{"compound": "InGa7Se7S", "space_group": "P3m1, No. 156", "method": "r2SCAN+D3(BJ)", "cell parameter a [Å]": 3.761, "unit-cell parameter c [Å]": 32.28, "ρ [g/cm³]": 4.987, "mean nearest-neighbor separation [Å]": 2.457, "shortest S nearest-neighbour distance [Å]": 2.385, "longest S bond length in the first coordination shell [Å]": 2.385}
{"compound": "InGaSe2", "space_group": "P-3m1, No. 164", "method": "PBE+D3(BJ)", "cell parameter a [Å]": 3.893, "unit-cell parameter c [Å]": 32.83, "ρ [g/cm³]": 5.279, "mean nearest-neighbor separation [Å]": 2.572}